First-principles data

* HfSiO4 (hafnium(IV) silicate) [I41/amd, #141], Re at the Hf position: HSE06 highest thermodynamically stable charge state 3 e
* magnesium aluminium oxide spinel, Cd at the Al position: DD-RSH-CAM (remark: a lower state may be missing; a further charge may be stable; this method missed its lab check) highest thermodynamically stable charge state 1 e, q_min (lowest stable charge state) -1 e
* Al2SbAs [P-4m2, #115], Ni at the Al position, an ordered alloy: r²SCAN+rVV10 with HSE06 band edges (remark: a further charge may be stable; this method missed its lab check) highest thermodynamically stable charge state 1 e, q_min (lowest stable charge state) -1 e
* zinc blende indium monoantimonide, I at the Sb position: r²SCAN+rVV10 with HSE06 band edges (remark: this method missed its lab check) highest thermodynamically stable charge state 2 e, q_min (lowest stable charge state) 0.00 e
* Ga7AlAs8 [F-43m, #216], Co at the Ga position, an ordered alloy, on the 4a site with 4 As neighbours at a mean 2.46 Å: DD-RSH-CAM (remark: a further charge may be stable; this method missed its lab check) highest thermodynamically stable charge state 0.00 e, q_min (lowest stable charge state) -1 e
* HfZrO4 (hafnium zirconate) [P-1, #2], Zn at the Hf position, an ordered alloy: r²SCAN with HSE06 band edges (remark: a further charge may be stable) highest thermodynamically stable charge state 0.00 e, q_min (lowest stable charge state) -2 e
* GaAl7N8 [Cm, #8], Ce at the Ga position, an ordered alloy: r²SCAN with HSE06 band edges (remark: not checked against measurements) highest thermodynamically stable charge state 1 e, q_min (lowest stable charge state) 0.00 e
* MgZnO2 [Pmc21, #26], La at the Mg position, an ordered alloy: DD-RSH-CAM (remark: a further charge may be stable; this method missed its lab check) highest thermodynamically stable charge state 1 e, q_min (lowest stable charge state) 0.00 e
* AlSb (aluminium antimonide) [F-43m, #216], Ba at the Al position: r²SCAN+rVV10 with HSE06 band edges (remark: this method missed its lab check) highest thermodynamically stable charge state 1 e, q_min (lowest stable charge state) -1 e
* As2Se3 (arsenic(III) selenide) [C2/m, #12], Mn in an interstitial position: HSE06 (remark: a lower state may be missing; a further charge may be stable; this method missed its lab check) highest thermodynamically stable charge state 2 e, q_min (lowest stable charge state) -1 e
* cristobalite-like germanium(IV) selenide [I-42d, #122], C at the Se position: r²SCAN+rVV10 with HSE06 band edges (remark: a charge may not be stable; a further charge may be stable) highest thermodynamically stable charge state 2 e
* ceria (cerium(IV) oxide) [Fm-3m, #225], Pt at the Ce position: HSE06 (remark: a further charge may be stable) highest thermodynamically stable charge state 6 e, q_min (lowest stable charge state) -2 e
* GaAl3P4 [P-43m, #215], C in an interstitial position, an ordered alloy: DD-RSH-CAM (remark: a lower state may be missing; this method missed its lab check) highest thermodynamically stable charge state 2 e, q_min (lowest stable charge state) -2 e
* rutile (titanium(IV) oxide), Zn at the Ti position: r²SCAN with HSE06 band edges highest thermodynamically stable charge state 1 e, q_min (lowest stable charge state) -2 e
* Ge4SeS3 [P-1, #2], W at the Ge position, an ordered alloy, on the 2i site with 3 S neighbours at a mean 2.44 Å: DD-RSH-CAM highest thermodynamically stable charge state 1 e
* Ta_Se defect in a free-standing 2H-WSe2 monolayer: HSE06 q_max (stable charge states) 1 e, q_min (stable charge states) -1 e